PBE0-D3(BJ) on r2SCAN+rVV10 geometries gives the reaction Ge-O + HBr → Ge-Br + H-O of one molecule with one Ge-O bond in non-crystalline GeO2 (one bond selected for low ETS, r = 1.74 Å, CN(attacked Ge) = 4 O, CN(leaving O) = 2 Ge, θ(Ge–O–Ge) = 131°) (remark: a learned potential made the glass; the attacked bond doesn't fully break; a higher saddle may lie on the way) a calculated transition-state band gap at Γ of 4.11 eV.
PBE0-D3(BJ) on r2SCAN+rVV10 geometries predicts that the reaction Nb-O + HCl → Nb-Cl + H-O of one molecule with one Nb-O bond in amorphous Nb2O5 (at one 1.9 Å bond picked as typical, with the attacked Nb bonded to 6 O, and the leaving O to 3 Nb at angles of 106° and 131° to the bond) (remark: a learned potential made the glass) has a calculated gamma-point energy gap of the simulation cell before exposure to the molecule of 4.87 eV.
r2SCAN+rVV10 predicts that the reaction Se-Se + HBr → Se-Br + H-Se of one molecule with one Se-Se bond in non-crystalline GeSe2 (at one 2.41 Å bond picked for a low transition state, with the attacked Se bonded to 1 Ge and 1 Se, and the leaving Se to 1 Ge and 1 Se at an angle of 86° to the bond) (remark: a learned potential made the glass) has a calculated gamma-point energy gap of the simulation cell before exposure to the molecule of 1.29 eV, a calculated cell bandgap at the Γ point with the molecule adjacent, prior to reaction of 1.38 eV, a calculated transition-state band gap at Γ of 1.37 eV and a calculated Γ-point band gap of the product supercell of 1.38 eV.
PBE0-D3(BJ) on r2SCAN+rVV10 geometries predicts that the reaction Si-O + HF → Si-F + H-O of one molecule with one Si-O bond in amorphous Na2Si2O5 (at one 1.58 Å bond picked for a low product, with the attacked Si bonded to 4 O, and the leaving O to 1 Si and 3 Na at angles of 98°, 104° and 114° to the bond) (remark: a learned potential made the glass; the molecule splits at another bond first; the attacked bond doesn't fully break) has a calculated Γ-point band gap of the product supercell of 6.10 eV.
PBE0-D3(BJ) on r2SCAN+rVV10 geometries gives the reaction Si-O + NH3 → Si-NH2 + H-O of one molecule with one Si-O bond in non-crystalline La2Si2O7 (at one 1.62 Å bond of the attacked SiO4 unit, selected for low transition-state energy, the leaving O bound to 1 Si and 2 La at 85° and 125° from the bond) (remark: a learned potential made the glass; the highest of 3 saddles; a higher saddle may lie on the way) a calculated transition-state band gap at Γ of 6.07 eV.
PBE0-D3(BJ) on r2SCAN+rVV10 geometries predicts that the reaction Si-N + HBr → Si-Br + H-N of one molecule with one Si-N bond in non-crystalline Si4O5N2 (cleavage of one typical 1.73 Å bond between the attacked Si (bonded to 3 O, 1 N) and N (bonded to 3 Si, at 111° and 117° to the cleaved bond)) (remark: a learned potential made the glass) has a calculated gamma-point energy gap of the simulation cell before exposure to the molecule of 6.73 eV and a calculated cell bandgap at the Γ point with the molecule adjacent, prior to reaction of 6.73 eV.
PBE0-D3(BJ) on r2SCAN+rVV10 geometries gives the reaction As-Se + HCl → As-Cl + H-Se of one molecule with one As-Se bond in amorphous As2Se3 (at one 2.41 Å bond picked as typical, with the attacked As bonded to 3 Se, and the leaving Se to 2 As at an angle of 93° to the bond) (remark: a learned potential made the glass) a calculated gamma-point energy gap of the simulation cell before exposure to the molecule of 2.62 eV, a calculated cell bandgap at the Γ point with the molecule adjacent, prior to reaction of 2.59 eV and a calculated Γ-point band gap of the product supercell of 2.62 eV.
PBE0-D3(BJ) on r2SCAN+rVV10 geometries gives the reaction B-N + HCl → B-Cl + H-N of one molecule with one B-N bond in amorphous sp²-bonded BN (at one 1.47 Å bond picked as typical, with the attacked B bonded to 3 N, and the leaving N to 3 B at angles of 110° and 122° to the bond) (remark: the glass is a bond-switching model) a calculated gamma-point energy gap of the simulation cell before exposure to the molecule of 4.21 eV.
PBE0-D3(BJ) on r2SCAN+rVV10 geometries gives the reaction In-O + CH3OH → In-OCH3 + H-O of one molecule with one In-O bond in non-crystalline In2O3 (at one representative 2.19 Å In–O bond, attacked In coordinated by 6 O, leaving O by 4 In at 97°, 98° and 99° to that bond) (remark: a learned potential made the glass) a calculated gamma-point energy gap of the simulation cell before exposure to the molecule of 2.79 eV.
PBE0-D3(BJ) on r2SCAN+rVV10 geometries predicts that the reaction Ta-N + NH3 → Ta-NH2 + H-N of one molecule with one Ta-N bond in non-crystalline Ta3N5 (one bond chosen for a low-lying TS, d(Ta–N) = 1.97 Å, ∠Ta–N–Ta = 100° and 135° from this bond, 5 N on the attacked Ta, 3 Ta on the leaving N) (remark: a learned potential made the glass) has a calculated gamma-point energy gap of the simulation cell before exposure to the molecule of 3.08 eV and a calculated cell bandgap at the Γ point with the molecule adjacent, prior to reaction of 2.75 eV.
PBE0-D3(BJ) on r2SCAN+rVV10 geometries predicts that the reaction Ge-Ge + HCl → Ge-Cl + H-Ge of one molecule with one Ge-Ge bond in non-crystalline GeSe (d(Ge–Ge) = 2.58 Å, site selected for a low-lying TS, attacked Ge (3 Se + 1 Ge), leaving Ge (1 Se + 2 Ge, at 93° and 97° to the bond)) (remark: a learned potential made the glass) has a calculated gamma-point energy gap of the simulation cell before exposure to the molecule of 1.97 eV and a calculated cell bandgap at the Γ point with the molecule adjacent, prior to reaction of 1.97 eV.
PBE0-D3(BJ) on r2SCAN+rVV10 geometries gives the reaction Si-O + HBr → Si-Br + H-O of one molecule with one Si-O bond in amorphous Si40O70 cell representing SiOₓ at x = 1.75 (site selected as typical, Si–O distance 1.62 Å, first shell of 4 O for the attacked Si and 2 Si for the leaving O, Si–O–Si = 127°) (remark: the glass is a bond-switching model) a calculated gamma-point energy gap of the simulation cell before exposure to the molecule of 6.54 eV and a calculated cell bandgap at the Γ point with the molecule adjacent, prior to reaction of 6.53 eV.